Computed values

Within r2SCAN+rVV10, Ti(OiPr)4 adsorbed on bare InP(110) (non-dissociative adsorption, θ = 0.51 nm⁻²) (remark: this method missed its lab check) is found to have a binding energy to the surface (negative if bound) of -1.96 eV. Within HSE06 on r2SCAN geometries, an O atom (bonded to 3 Ga; 3.04 Å from the defect) at an O vacancy holding one H (charge -1; as H on metal; the missing O was bonded to 3 Ga; nearest metals Ga at 1.5 Å, Ga at 1.7 Å, Ga at 2.1 Å, Ga at 3.2 Å and Ga at 3.4 Å) in a-GaZnO (Ga:Zn = 5:1) (remark: such values missed their lab check; a learned potential made the glass; metals trap two of the electrons, and in HSE06 such forms are almost never as stable as charge +1) is found to have a ¹⁷O quadrupolar coupling constant C_Q of 4.84 MHz.